perovskite (BaTiO3)_8 cell with N occupying 1 and F occupying 1 of the O positions, stress-free monoclinic Cm phase, most stable ordering found, pseudocubic frame with a ≤ b ≤ c by PBEsol on r2SCAN+rVV10 geometries (remark: not checked against measurements) -> average fluorine Born charge along a -1.47 e, mean Born charge of fluorine in the b direction -1.47 e, mean fluorine Born dynamical charge along c -2.58 e
perovskite BaTiO3 with 1 Al for Ti and 1 F for O in 8 formula units, lowest arrangement found, stress-free, space group Cm, pseudocubic axes a ≤ b ≤ c by PBEsol on r2SCAN+rVV10 geometries (remark: not checked against measurements) -> average fluorine Born charge along a -1.52 e, mean Born charge of fluorine in the b direction -1.52 e, mean fluorine Born dynamical charge along c -1.93 e